diamond cubic Si (Fd-3m), Pt on Si's site next to interstitial Li, charge 0, spin 1/2, about C1 symmetry, nucleus: Pt with 4 Si at 2.34 to 2.36 Å and 1 Li at 2.50 Å, part of the defect and with the most spin by hybrid DFT (HSE06) (remark: transition-metal guests' couplings missed their lab check; the ground state is unsure; much of the isotropic part may be the PAW potential's error; the orbital term is left out, and may be large) -> smallest-magnitude principal ¹⁹⁵Pt HFCC 196 MHz, intermediate-magnitude principal value of the ¹⁹⁵Pt hyperfine tensor -408 MHz, largest-magnitude principal value of the ¹⁹⁵Pt hyperfine tensor -790 MHz, core-polarization contribution to the isotropic ¹⁹⁵Pt hyperfine coupling -163 MHz
antiferrodistortive STO, substitutional Pt impurity at the Ti site (PtTi), charge -1, spin 1/2, about C1 symmetry, nucleus: Pt with 6 O at 2.00 to 2.17 Å, part of the defect and with the most spin by hybrid DFT (HSE06) (remark: transition-metal guests' couplings missed their lab check; much of the isotropic part may be the PAW potential's error; some of the distortion may be the host's own; the orbital term is left out, and may be large) -> smallest-magnitude principal ¹⁹⁵Pt HFCC 338 MHz, intermediate-magnitude principal value of the ¹⁹⁵Pt hyperfine tensor -404 MHz, largest-magnitude principal value of the ¹⁹⁵Pt hyperfine tensor -423 MHz, core-polarization contribution to the isotropic ¹⁹⁵Pt hyperfine coupling -1286 MHz
GaAs (gallium arsenide), substitutional Pt impurity at the Ga site (PtGa), charge +1, spin 1, about Cs symmetry, nucleus: Pt with 4 As at 2.42 to 2.44 Å, part of the defect and with the most spin by hybrid DFT (HSE06) (remark: transition-metal guests' couplings missed their lab check; the ground state is unsure; sensitive to the k-mesh; much of the isotropic part may be the PAW potential's error; the orbital term is left out, and may be large) -> smallest-magnitude principal ¹⁹⁵Pt HFCC -342 MHz, intermediate-magnitude principal value of the ¹⁹⁵Pt hyperfine tensor -426 MHz, largest-magnitude principal value of the ¹⁹⁵Pt hyperfine tensor -685 MHz, core-polarization contribution to the isotropic ¹⁹⁵Pt hyperfine coupling -389 MHz